First-principles data

With DFT (PBE), we obtain for Hf1 O8 Si1 Sn2 (No. 47) (remark: doubtful: it includes the strain energy of another functional's geometry) a formation enthalpy of -2.2 eV atom⁻¹.
Calculations on epsilon-Co3N with r2SCAN+rVV10 yield a magnetic moment per atom of 0.9 μB per atom.
Calculations on Ga2 In1 O6 Sc1 (No. 164) with SevenNet-0 (machine-learned potential) yield a volume of 12 Å^3/atom.
With MACE-MPA-0 (machine-learned potential), we obtain for Rh2Cu3Al3 (P-6m2) a formation enthalpy of -0.4 eV atom⁻¹.
With DFT (PBEsol), we obtain for stannite Cu2MnSnS4 (No. 121) a volume of 20 Å^3/atom.
With vdW-DF-C09, we obtain for O6 Pb1 Ru1 Sr1 Zr1 (No. 82) (remark: doubtful: it includes the strain energy of another functional's geometry) a formation enthalpy of -2.5 eV atom⁻¹.
With rigid-ion Morse (force field), we obtain for Ba3 O9 Sn1 Ti2 (No. 35) (remark: doubtful) a Voigt–Reuss–Hill shear modulus of 89.31 GPa, a Young's modulus E in the Hill approximation of 225.8 GPa, a VRH Poisson's ratio of 0.264, a longitudinal wave speed cL in a polycrystal of 6.572 km s⁻¹, a polycrystalline shear wave velocity of 3.721 km s⁻¹ and a Debye temperature from elastic constants of 521.0 K.
Calculations on Hf1 Pb2 S6 Ti1 (No. 38) with hybrid DFT (HSE06) yield a calculated electronic band gap of 1.3 eV.
Calculations on La2ScYO6 (P4/mmm) with DFT (LDA) (remark: doubtful) yield a hole effective mass mh* harmonically averaged over directions of 0.667 m_0.
Calculations on K1 Li1 Nb1 O6 Ta1 (No. 146) with DFT (LDA) yield a volume of 12 Å^3/atom.
Calculations on Co1 Ru2 (No. 194) with DFT (PBEsol) yield a ρ of 11.65 g/cm³, an average nearest-neighbor distance of 2.528 Å, a cell parameter a of 2.645 Å, a c-axis lattice parameter of 12.28 Å and a mean distance between the cobalt site and the 12 closest atoms of 2.587 Å.
Calculations on Al1 Mo2 W1 (No. 40) ([001] axis strained uniaxially by -2.4%) with DFT (PBEsol) yield a N(E) within ~0.2 eV of EF of 0.433 states/eV per atom, a strain-induced change in total energy of 9.063 meV atom⁻¹ and a σ (uniaxial, tension positive) of -8.114 GPa.
With PBE0@PBE, we obtain for Ga2SeS (R3m) (+3.38% shear strain between [1-100] and [0001]) a calculated electronic band gap of 2.5 eV.
Calculations on CdZnO2 (P-4m2) with DFT (PBE) (remark: doubtful: the gap is so narrow that the bands may be crossed or inverted) yield a calculated Eg^dir of 0.104 eV.
With PBE+D3(BJ), we obtain for Cu1 Se1 (No. 129) a N(E) within ~0.2 eV of EF of 0.680 states/eV per atom, a mean carrier speed at the Fermi energy of 4.461 10⁵ m/s and an E − E(P63/mmc) of 25.15 meV atom⁻¹.
With DFT (PBE), we obtain for Ag1 Ga1 La2 Sb4 (No. 115) a ρ of 7.152 g/cm³, an average nearest-neighbor distance of 3.111 Å, a cell parameter a of 4.464 Å, a c-axis lattice parameter of 10.98 Å and a mean distance between the gallium site and the 8 closest atoms of 3.074 Å.